First-principles data

According to r²SCAN, RhBiSb (P2₁/c, no. 14) has a volumetric mass density of 10.21 g/cc, an energy above the convex hull of competing phases of -11 meV atom⁻¹, an E_coh of 3.80 eV per atom and a density of states at the Fermi level of 0.09 per eV per atom.
According to r2SCAN+U+rVV10, LiNbO3-type FeScO₃ has a volumetric mass density of 4.57 g/cc and an energy above the convex hull of competing phases of 30 meV atom⁻¹.
At the r²SCAN level, TiTaC₂ (P6₃/mmc, no. 194) shows a volumetric mass density of 9.73 g/cc, an energy above the convex hull of competing phases of 85 meV atom⁻¹, an E_coh of 7.78 eV per atom and a density of states at the Fermi level of 0.32 per eV per atom.
According to r²SCAN, UPd₂Si₂ (I4/mmm, no. 139) has a volumetric mass density of 9.79 g/cc, an energy above the convex hull of competing phases of -69 meV atom⁻¹, an E_coh of 5.34 eV per atom and a density of states at the Fermi level of 0.66 per eV per atom.
According to r²SCAN, LiTa₃H₈ (Pm-3m, no. 221) has a volumetric mass density of 10.38 g/cc, an E_coh of 3.85 eV per atom and a density of states at the Fermi level of 0.48 per eV per atom.
According to r2SCAN+rVV10, RbMn₃ScTe₅ (P2₁, no. 4) has a volumetric mass density of 5.11 g/cc, an energy above the convex hull of competing phases of 57 meV atom⁻¹ and an E_coh of 3.68 eV per atom.
At the r2SCAN+U level, CrV₇O₈ (C2/m, no. 12) shows a volumetric mass density of 5.44 g/cc.
According to r²SCAN, YFe2SiC (Cmcm) has a volumetric mass density of 5.89 g/cc, an energy above the convex hull of competing phases of -16 meV atom⁻¹, an E_coh of 5.59 eV per atom and a density of states at the Fermi level of 0.35 per eV per atom.
According to r2SCAN+rVV10, Rb₃Mo₂Cl₉ (P6₃/mmc, no. 194) has a volumetric mass density of 3.44 g/cc, an energy above the convex hull of competing phases of -54 meV atom⁻¹ and an E_coh of 3.67 eV per atom.
At the r²SCAN level, MoMnSi (Cmcm, no. 63) shows a volumetric mass density of 7.78 g/cc, an energy above the convex hull of competing phases of 42 meV atom⁻¹, an E_coh of 4.83 eV per atom and a density of states at the Fermi level of 0.61 per eV per atom.
At the r2SCAN+rVV10 level, Bi₈B₂₇O₃₆F₉ (P1, no. 1) shows a volumetric mass density of 4.21 g/cc, an energy above the convex hull of competing phases of 49 meV atom⁻¹ and an E_coh of 6.10 eV per atom.
At the r2SCAN+rVV10 level, TaVO₄ (P2₁2₁2, no. 18) shows a volumetric mass density of 7.54 g/cc and an E_coh of 7.07 eV per atom.
At the r2SCAN+U level, Fe₈O₉ (P-3, no. 147) shows a volumetric mass density of 5.58 g/cc and an energy above the convex hull of competing phases of 62 meV atom⁻¹.
At the r2SCAN+rVV10 level, chalcopyrite CdGeP2 (I-42d) shows a volumetric mass density of 4.62 g/cc, an energy above the convex hull of competing phases of -24 meV atom⁻¹ and an E_coh of 3.28 eV per atom. When it is measured, the density is 4.48 g/cm³ (chalcopyrite).
At the r2SCAN+rVV10 level, Fr₂CsBr₅ (C2/m, no. 12) shows a volumetric mass density of 5.20 g/cc and an energy above the convex hull of competing phases of 37 meV atom⁻¹.
According to PBE, TmNiSi2 (Cmcm) has a volumetric mass density of 7.40 g/cc, an energy above the convex hull of competing phases of -32 meV atom⁻¹ and a density of states at the Fermi level of 0.36 per eV per atom.
According to r²SCAN, KIr4As2 (Cmmm) has a volumetric mass density of 11.62 g/cc, an energy above the convex hull of competing phases of 97 meV atom⁻¹, an E_coh of 5.30 eV per atom and a density of states at the Fermi level of 0.74 per eV per atom.
At the r²SCAN level, K₁₁Sb₄ (Pm-3m, no. 221) shows a volumetric mass density of 2.53 g/cc, an energy above the convex hull of competing phases of 41 meV atom⁻¹, an E_coh of 1.82 eV per atom and a density of states at the Fermi level of 0.98 per eV per atom.
According to r2SCAN+rVV10, BaSr₂Te₄ (Immm, no. 71) has a volumetric mass density of 4.97 g/cc and an E_coh of 3.98 eV per atom.
At the PBE level, ZnBeO₂ (Pmc2₁, no. 26) shows a volumetric mass density of 4.72 g/cc and an E_coh of 4.79 eV per atom.
At the r²SCAN level, Bi₅Se₂S₃I₅ (Cm, no. 8) shows a volumetric mass density of 6.04 g/cc, an energy above the convex hull of competing phases of 25 meV atom⁻¹ and an E_coh of 2.57 eV per atom.
At the r²SCAN level, olivine-type Mg2SiS4 (Pnma) shows a volumetric mass density of 2.43 g/cc, an energy above the convex hull of competing phases of -44 meV atom⁻¹ and an E_coh of 4.17 eV per atom.
According to r²SCAN, LaNi3B2 (P6/mmm) has a volumetric mass density of 7.94 g/cc, an E_coh of 5.36 eV per atom and a density of states at the Fermi level of 0.794 per eV per atom.
At the PBE level, YPt2Al3 (P6/mmm) shows a volumetric mass density of 8.74 g/cc, an energy above the convex hull of competing phases of 53 meV atom⁻¹, an E_coh of 5.26 eV per atom and a density of states at the Fermi level of 0.42 per eV per atom. Experiment gives YPt2Al3 (YPt2Al3 type, Cmmm) a density of 8.93 g/cm³ (single crystal, X-ray density, single-crystal XRD).